Compound	Symmetry	Case	Method	Remark	Result	expt.
SnSiGe2	Pmc21	niobium dopant on a tin site (site 2 of 2), substitution level 1/8	DFT (LDA)	doubtful: it includes the strain energy of another functional's geometry	energy of substitution 2.37 eV	-
Ti2Ga5	P4/mbm	neutral titanium on the gallium site (site 1 of 2), supercell of 42 atoms	hybrid DFT (HSE06)	-	electronic density of states near the Fermi level (within about 0.4 eV) 0.426 states/eV per atom	-
MgCd3S2Se2	R3m	(11-20) surface, 8.4 Å film	hybrid DFT (HSE06)	-	theoretical smallest valence-to-conduction band gap at the same k-point 2.662 eV	-
HfZrTa2Se8	Cm	bromine dopant on a selenium site (site 6 of 8), substitution level 1/16	r2SCAN+rVV10	-	length of lattice vector a 25.72 Å; length of lattice vector b 3.625 Å; cell parameter along the c axis 6.308 Å; ⟨d⟩ from the doped site to its 3 NNs 2.791 Å; relative change in mean atomic volume 1.290 %	-
aluminum orthoarsenate	P21	(100) slab, t_film = 8.9 Å	optPBE-vdW	doubtful: a missing or small moment may come from starting with too little spin, or none	theoretical bandgap energy 0.00 eV	-
indium monoantimonide-IV	Cmcm	selenium dopant on an antimony site (6-fold site), substitution level 1/12	PET-OMat-S (machine-learned potential)	-	energy of substitution -0.89 eV	-
GeSi2	Pmna	neutral germanium interstitial, 24-atom host supercell, Si-rich regime	hybrid DFT (HSE06)	doubtful: it includes the strain energy of another functional's geometry	energy of formation 4.21 eV	-
Nb3W4Mo	P4mm	(110) slab, t_film = 11.2 Å	r2SCAN+D3(BJ)-ATM+SOC	doubtful: it includes the strain energy of another functional's geometry	γ_surf 3.25 J/m^2	-
Ta2NbC3	P-3m1	(10-10) slab, t_film = 5.4 Å	MS1	-	vacuum work function 4.15 eV	-
anti-CdCl2-type dicesium oxide	R-3m	(11-20) slab, t_film = 12.4 Å	DFT (LDA)	doubtful: it includes the strain energy of another functional's geometry	γ_surf 0.27 J/m^2	-
Mg2YSnN	P4/mmm	neutral magnesium on the tin site, 30-atom cell, μi = μi(pure element)	DFT (r2SCAN)	-	energy of formation 2.38 eV	-
Ti3NiS6	R-3	-	vdW-DF2	-	theoretical bandgap energy 0.00 eV	Ni0.3333TiS2 (alloy): band gap 0 eV (a metal, no gap)
Mo2RuAl5	P4/mmm	neutral Al vacancy (next to 8 Al and 4 Mo), 32-atom cell, from the pure elements	DFT (r2SCAN)	-	energy of formation 1.54 eV	-
In3Ga2N5	I-4m2	oxygen dopant on a nitrogen site (next to 4 Ga), substitution level 1/25	vdW-DF3-opt1	-	theoretical gap between the highest occupied and lowest unoccupied levels 0.000 eV	-
Ga3Al2N3SbAs	Cm	-	DFT (r2SCAN)	-	mass per unit volume 5.341 g/cc; avg. NN distance rNN 2.070 Å; length of lattice vector a 18.44 Å; length of lattice vector b 3.476 Å; cell parameter along the c axis 5.039 Å; angle β between the conventional lattice vectors a and c 105.0 degrees	-
Pt9InSn2	P4/mmm	Ir substituting for Pt (site 3 of 4), 1 in 36	DFT (r2SCAN)	-	length of lattice vector a 4.016 Å; cell parameter along the c axis 12.07 Å; ⟨d⟩ from the doped site to its 12 NNs 2.827 Å; relative change in mean atomic volume -0.174 %	-
RbLiBr2	P4/nmm	(001) slab, t_film = 9.6 Å	PBEsol+D3(BJ)	-	theoretical smallest valence-to-conduction band gap at the same k-point 4.169 eV	-
Ni5Al2In	Cmmm	-	DFT-PBEsol	-	volume per atom 12.2 Å³/atom	-
CsScS2	P63/mmc	(11-20) surface, 9.6 Å film	DFT-PBEsol	-	electron affinity (EA) 2.33 eV	-
Cu2CdSnSeTe3	Cm	lead dopant on a copper site, substitution level 1/8	DFT-PBEsol	-	electronic density of states near the Fermi level (within about 0.4 eV) 0.226 states/eV per atom	-
YWN3	C2/m	-	DFT (r2SCAN)	-	theoretical bandgap energy 0.88 eV	-
TiNb2Ru4Al	R-3m	neutral Ti-on-Nb antisite, 32-atom cell	MS0	-	electronic density of states near the Fermi level (within about 0.4 eV) 0.411 states/eV per atom	-
SnPb2P2Se6	P3	-	DFT (r2SCAN)	-	electron band mass 0.51 mₑ	-
Ti6Co5Ir	Immm	-	DFT (r2SCAN)	-	volume per atom 13.7 Å³/atom	-